Simulation summary

Within PET-OMat-S (machine-learned potential), Ti5Ir (space group P4/mmm) is found to have a ΔE<sub>f</sub> of -0.31 eV/atom.
Within PBEsol, In<sub>3</sub>As<sub>2</sub>Sb (space group P-3m1, #164) is found to have a ΔE<sub>f</sub> of -0.04 eV/atom.
Nb<sub>2</sub>ZrSeTe<sub>5</sub> (space group P3m1, #156) was studied in MACE-MPA-0 (machine-learned potential) (remark: doubtful: it includes the strain energy of another functional's geometry), where its ΔE<sub>f</sub> equals -0.64 eV/atom.
Within r2SCAN, TaO (space group I-4m2) is found to have a ΔE<sub>f</sub> of -1.51 eV/atom.
Within PBEsol, BaPbHgO<sub>2</sub>Cl<sub>2</sub> (space group Cm, #8) is found to have a ΔE<sub>f</sub> of -1.60 eV/atom.
BaScIrO6 (space group P312) was studied in PBEsol, where its ΔE<sub>f</sub> equals -1.96 eV/atom.
ordered AuAl<sub>0.5</sub>Ga<sub>0.5</sub>Se<sub>2</sub> (space group I222, #23) was studied in PET-MAD-S 1.6+D3(BJ) (machine-learned potential), where its ΔE<sub>f</sub> equals -0.56 eV/atom.
WIr2Co (space group Ama2) was studied in BEEF-vdW (remark: doubtful), where its ΔE<sub>f</sub> equals -0.23 eV/atom.